Formula & Space group & System & Theory & Remark & Result \\
\hline
gas-phase dissociative electron attachment e⁻ + MgCp(tBu) → MgCp⁻ + tBu & - & - & PBE0-D3(BJ)//ωB97X-D3(BJ) & not checked against measurements & E$_{th}$ (thermochemical, 0 K) 0.99 eV \\
amorphous ternary oxide containing indium and gallium in a mole ratio of 1 to 5 & - & O atom (of a hydroxyl; neighbours Ga at 2.00 Å (which has 5 O), In at 2.22 Å (6 O), In at 2.32 Å (5 O); H at 0.991 Å; 0.99 Å from the defect) at interstitial H (charge +1; as a hydroxyl; nearest metals Ga at 2.5 Å, Ga at 2.6 Å, In at 2.8 Å, Ga at 2.8 Å and In at 2.9 Å) & r²SCAN with a full core hole & such values missed their lab check; a learned potential made the glass & defect-induced shift of the same atom's O K-edge onset 2.10 eV; change in oxygen K-edge X-ray absorption centroid energy from that of the same atom without the defect 1.06 eV \\
Ru & P63/mmc & randomly placed I atoms on Ru sites, 6.2 per 100 lattice sites & DFT-PBEsol & - & typical I–I NN distance 3.67 angstrom; typical distance d(I–Ru) to the closest Ru atom 2.65 angstrom; typical Ru–Ru NN distance 2.59 angstrom \\
amorphous In-Zn oxide (In:Zn = 1:3) & - & O atom (bonded to 2 In and 2 Zn; 3.81 Å from the defect) at an O vacancy with one H 2.1 Å away (charge -1; as H on metal; the missing O was bonded to 2 In and 2 Zn; the metals nearest to the vacant site are Zn at 1.7 Å, In at 2.0 Å, Zn at 2.3 Å, In at 2.6 Å and Zn at 2.6 Å) & DFT (r2SCAN) & not checked against measurements; a learned potential made the glass; it may ionize in a larger cell; metals trap two of the electrons, and in HSE06 such forms are almost never as stable as charge +1; without the cell's charged background, about 0.2 eV higher per unit of positive charge; with the core hole its sign may differ & ΔE$_B$(O 1s, initial state) with respect to the pristine-film O average -0.11 eV; O 1s BE shift (initial state only, same atom, defective minus pristine) -0.02 eV \\
Ge(100)-(2×1), with one SH and one H on each dimer, and every SH on the same side of the row & - & gain peak (mostly the symmetric C-H stretch of CH3 bonded to Si) in the infrared difference spectrum (after less before, reacting groups only, field normal to the surface, 20 cm-1 line width) of the step S-H* + SiMe3(NMe2) → S-SiMe3* + HNMe2, 1.3 nm² cell & r²SCAN+rVV10 & the product may have lower forms & harmonic frequency 3014 cm⁻¹ \\
[Sn(NH$_2$OH)$_2$(H$_2$O)$_2$]2+ in water & - & distorted seesaw, singlet, ligand bound by 2 O on N, protonated at amine N ×2; ligand, in any protonation state: hydroxylamine & B3LYP-D4/C-PCM with no outer waters & - & highest harmonic frequency 3822 cm⁻¹ \\
bare anatase TiO$_2$(001) & - & etch step CF4(g) → CF3 (on 1 O and 1 Ti) + F (on 1 Ti), with the surface's Ti-O parted (CF4 breaking its C-F bond), 1.28 nm² supercell & HSE06-D3(BJ)//r²SCAN+rVV10 & not checked against measurements; the surface is metastable, as it has a lower form & adsorption energy of the reactant in the initial state, negative when bound -0.18 eV; reaction energy referenced to the separated reactants -2.61 eV \\
gaseous BMe3(NHMe2) & - & name: (dimethylamine)trimethylboron & binary-encounter-Bethe (BEB) theory on G0W0 levels//ωB97X-D3(BJ) & this method missed its lab check & maximum total EI cross section 21.3 Å² \\